Simulation summary

Formula; Symmetry; Case; Functional; Remark; Result
Cd₃Pb₂SeTe₄; No. 107; -; LDA; -; density of states within about 0.2 eV of the Fermi level 0.270 states/eV per atom
Cr₂LaSi₂; No. 139; uniaxially strained by -0.8% along [110]; r²SCAN; -; volume 19 Å³ per atom
PtLa₂Ba; No. 166; -; HSE06; without LO-TO splitting; highest zone-center phonon frequency 118 cm⁻¹
HgCd₂MgSTe₃; No. 6; -; r²SCAN; -; "density 5.552 g/cm³; mean distance to the nearest neighbour 2.674 Å; lattice constant a 7.752 Å; lattice constant b 4.530 Å; lattice constant c 7.776 Å; β of the conventional cell 108.8 °"